Calculated properties

| crystal | space group | case | theory | remark | result |
|---|---|---|---|---|---|
| methyl-terminated OSG (SiCOH) with Me/Si = 1.0 (Si₂₂C₂₂O₃₃H₆₆ cell) | - | one CH4 molecule, at one cell's lowest site, centred 2.48 Å from the nearest atom of the undisturbed glass, closest contact H to H 2.23 Å | r2SCAN on r2SCAN+rVV10 geometries | not checked against measurements; the glass is a bond-switching model | dissolution energy (referenced to the free gas, negative if favorable) 0.02 eV |
| gaseous InMe3(NHMe2) | - | name: (dimethylamine)trimethylindium | ωB97M-V//ωB97X-D3(BJ) | not checked against measurements | vertical IE 8.42 eV; IE_ad 7.41 eV |
| layered hexagonal Al₀.₇₅Sc₀.₂₅N co-doped with 2.08 cat% Ca and 2.08 cat% Hf, held flat | - | stress-free, one quasi-random Al34Sc12HfCaN48 cell | r2SCAN meta-GGA | not checked against measurements | unit-cell dimension a 3.421 angstrom; c lattice parameter 4.290 angstrom |
| wurtzite GaN with 8.33% Be and 8.33% Zr on the cation sublattice | - | stress-free, one quasi-random Ga40Be4Zr4N48 cell | r2SCAN+rVV10 | - | density 5.894 g/cm3; effective IR-active phonon frequency for E ⊥ c 542 1/cm; effective frequency of polar phonons polarized along c 491 1/cm |
| OH-terminated α-cristobalite SiO₂(101) (single silanols, 4.9 OH/nm²) | - | reaction OH* + aniline → NHPh* + H2O, 1.63 nm² cell | rev-vdW-DF2//r2SCAN+rVV10 | not checked against measurements | ΔE, separated reactants → adsorbed products 0.08 eV; reaction energy from the separated reactants to the separated products 0.67 eV; reaction energy including product desorption, relative to the separated reactants, with the surface annealed 0.16 eV; by-product desorption energy 0.59 eV |
| gas-phase ion-pair dissociation e⁻ + CFCl → CF⁺ + Cl⁻ + e⁻ | - | - | ωB97M-V//ωB97X-D3(BJ) | not checked against measurements | thermochemical threshold at 0 K 8.98 eV |
| pristine ruthenium (0001) substrate | - | C atom (bonded to H and 2 C, and to Ru of the surface; one of 2 alike) of intact adsorbed Mo(C6H6)2, coverage 0.99 per nm² | r2SCAN ΔSCF on r2SCAN+rVV10 geometries | its lab check passed, but had no case like this; partly dissociated, with a bond stretched by over 18%; at best metastable, as a reacted form is lower | carbon 1s electron binding energy below the Fermi level after calibration against a single experimental peak 284.42 eV |
| antipolar orthorhombic (Pbca) ZrO2 with Ce on 12.5% of the cation sites, with the dopants filling adjacent cation planes in turn, normal to the polar phase's c axis | - | stress-free, Zr28Ce4O64 cell | r2SCAN+rVV10 | not checked against measurements | total energy difference with respect to the polar Pca2_1 polymorph -10.0 meV per formula unit |
| cubic ScCu₄In | F4̄3m | - | r2SCAN + Boltzmann transport with electron-phonon scattering | this method missed its lab check | intrinsic (phonon-limited) resistivity ρ at 295 K 29.6 μΩ-cm; carrier mean free path of the electrons at 295 K, as the ρλ product over the electron-phonon resistivity 39.1 nm |
| cubic Al₃Lu | Pm3̄m | aluminum atoms randomly occupying lutetium lattice sites, 5.8 per 100 lattice sites, or 23% of the Lu sites | r2SCAN on PBEsol geometries | - | electronic density of states at the Fermi energy, N(EF) 0.35 states/(eV atom) |
| elementary step *NH → *H + *N on the Si-terminated (111) surface of CoSi₂ | - | - | rev-vdW-DF2 | this method missed its lab check | transition-state energy relative to the adsorbed reactant 1.70 eV |
| a rearranged form of amorphous InGaZnO4 with OH, after replacing 0.9 OH per nm² by Br | - | 1.16 nm² cell | r2SCAN+rVV10 | one patch of a glass that a learned potential made | broken back-bond count per simulation cell 0.0 |
| single In atom on free-standing graphene with a divacancy whose rim is decorated with one H on each of its 4 atoms | - | where it lands | r2SCAN+rVV10 | the spin state depends on the k-mesh | Hirshfeld-partitioned spin magnetization on In 0.14 μ_B; total magnetic moment 1 μ_B |
| AlAs | - | interstitial molybdenum atom (Moᵢ) | DD-RSH-CAM | a lower state may be missing; less sure for a partly filled d or f shell; this method missed its lab check | ε(2+/1+) − Ev 0.56 eV; Ec − ε(2+/1+) 1.67 eV; ε(1+/0) − Ev 1.13 eV; Ec − ε(1+/0) 1.10 eV |
| aqueous [AsO(OH)3] | - | tetrahedral, singlet | B3LYP-D4/C-PCM with no outer waters | - | harmonic wavenumber of the highest-frequency mode 3721 1/cm |
| cristobalite-like GeSe₂ | I4̄2d | yttrium dopant on a germanium site (YGe) | DD-RSH-CAM | this method missed its lab check | most positive stable charge state 1 e; lower end of the stable charge-state range -1 e |